DFT results

the (001) HfZr₂N₄ surface [Cmc2₁] was studied in r2SCAN, where its specific surface energy equals 1.63 J/m².
Within r2SCAN, the (0001) Li₂CuZn₂ surface [R3̄m] is found to have a specific surface energy of 0.66 J/m².
Within r2SCAN, the (100) surface of sulvanite Cu3NbSe4 [P-43m] (remark: may be polar) is found to have a specific surface energy of 0.63 J/m².
the (110) Ti₂ON surface [P4/mmm] was studied in r2SCAN, where its specific surface energy equals 1.15 J/m².
the (0001) La₂Ni₃Ir surface [R3̄m] (no spin) was studied in r2SCAN, where its specific surface energy equals 1.30 J/m².
Within r2SCAN, the (102) surface of YScO3 [Pnma] is found to have a specific surface energy of 1.63 J/m².
the (110) high-temperature La₂WO₆ surface was studied in r2SCAN, where its specific surface energy equals 0.84 J/m².
the (210) Ba₃Sn₂ surface [P4/mbm] was studied in r2SCAN, where its specific surface energy equals 0.49 J/m².
the (112̄) Sc₂Mn₃Ir surface [C2/m] was studied in r2SCAN, where its specific surface energy equals 1.89 J/m².
the (112̄0) U₂ScNi₉ surface [R3m] was studied in r2SCAN, where its specific surface energy equals 2.10 J/m².
Within r2SCAN, the (0001) Nb₂MnFe₃ surface [P6₃/mmc] is found to have a specific surface energy of 2.55 J/m².
Within r2SCAN, the (001) La₂In₃Sn₃ surface [P4mm] is found to have a specific surface energy of 0.81 J/m².
Within r2SCAN, the (001) Sr₅Fe₅O₁₄ surface [Pmmm] is found to have a specific surface energy of 1.17 J/m².
the (022̄1) In₂(CN₂)₃ surface [R3̄c] was studied in r2SCAN, where its specific surface energy equals 0.63 J/m².
the (103) UMoC₂ surface [Pnma] was studied in PBEsol, where its specific surface energy equals 2.85 J/m².
the (101) HfW₂ surface [I4/mmm] was studied in r2SCAN, where its specific surface energy equals 2.87 J/m².